Simulation summary

We ran RPBE on rescaled r²SCAN geometries on F interstitial migration in Pd (palladium) [Fm-3m] (remark: not checked against measurements; run without spin, though r2SCAN would give the crystal moments) and found that its migration barrier for 3D diffusion without ZPE correction is 0.21 eV and its 3D diffusion barrier with r2SCAN zero-point correction is 0.20 eV. When B interstitial migration in Mo2C (dimolybdenum carbide) [Pbcn] is calculated with PBEsol on rescaled r²SCAN geometries (remark: not checked against measurements), the migration barrier for 3D diffusion without ZPE correction is 2.88 eV and the 3D diffusion barrier with r2SCAN zero-point correction is 2.86 eV. When I migration by the interstitial mechanism in PtAl2 [Fm-3m] (at rest I takes a site of Pt and pushes that atom out) is calculated with DFT-r2SCAN (remark: not checked against measurements; the lowest interstitial has a host atom off its site, which may take a high barrier to reach; in the undisturbed crystal it would dissolve less, bind to vacancies much more strongly and perhaps move faster), the migration barrier for 3D diffusion without ZPE correction is 2.62 eV and the zero-point-corrected energy barrier to three-dimensional migration is 2.62 eV. When C interstitial migration in NiSi2 (nickel disilicide) [Fm-3m] is calculated with RPBE on rescaled r²SCAN geometries (remark: not checked against measurements), the migration barrier for 3D diffusion without ZPE correction is 0.43 eV and the 3D diffusion barrier with r2SCAN zero-point correction is 0.41 eV.